DFT results

Compound & Space group & Method & Result \\
\hline
Bi$_4$Te$_3$Se$_3$ & R3m, rhombohedral & HSE06 with spin–orbit coupling & undoped Seebeck coefficient (600 K) 8 μV/K; undoped Seebeck coefficient (900 K) -12 μV/K \\
alpha-zinc diphosphide & P4$_3$2$_1$2, tetragonal & r2SCAN with spin–orbit coupling & undoped Seebeck coefficient (a, 900 K) -203 μV/K; undoped Seebeck coefficient (c, 900 K) 391 μV/K \\
Sr$_2$CdUO$_6$ & P2$_1$/c, monoclinic & r2SCAN with spin–orbit coupling & undoped Seebeck coefficient (best conducting, 900 K) 1125 μV/K; undoped Seebeck coefficient (second, 900 K) 1133 μV/K; undoped Seebeck coefficient (third, 900 K) 1135 μV/K \\
BiGa2S4 & P4/nnc & r2SCAN with spin–orbit coupling & undoped Seebeck coefficient (900 K) 364 μV/K \\